Calculated properties

Task: estimate the r²SCAN+rVV10 result for Bi2SbAs in Pm, No. 6 (remark: doubtful: it includes the strain energy of another functional's geometry).
Answer: enthalpy of mixing ΔH_mix from the R3m end members BiSb and BiAs 24.65 meV atom⁻¹

Q: What does r²SCAN+rVV10 give for Bi4Sb3As in R3m (remark: doubtful: it includes the strain energy of another functional's geometry)?
A: The enthalpy of mixing ΔH_mix from the R3m end members BiSb and BiAs is 16.00 meV atom⁻¹.